Calculated properties

crystal, system, theory, remark, Sc(film)–Mo(electrode) contacts per unit interface area [per nm²], shortest contact distance between film Sc and electrode Mo atoms [Å], average length of interfacial contacts between Sc atoms of the film and Mo atoms of the electrode [Å]
shorted MIM capacitor with a wurtzite Al₀.₆₇Sc₀.₃₃N(0001) dielectric and Mo(110) electrodes, "8 cation planes thick, ordered alloy with zigzag chains of the rarer cation, bcc Mo strained to fit the film, abrupt single-domain model, with W in place of the metal of the electrode's first plane at its top interface, polarized toward the top interface, at the interface that the polarization points away from", r2SCAN+rVV10, not checked against measurements, 15.7, 2.75, 3.28